{"formula": "Ti2CO", "sg": "R-3m", "case": "-2% biaxial strain in the (11-20) plane", "xc": "LAK", "DOS near EF (about ±0.2 eV) [states/eV per atom]": 0.373}